| Formula | Symmetry | Method | Remark | E_mix (ref. LaPtBi and LaPtSb, both F-43m) [meV atom⁻¹] |
|---|---|---|---|---|
| Bi1 La2 Pt2 Sb1 | P-4m2 | PBEsol0 | doubtful: it includes the strain energy of another functional's geometry | 1.814 |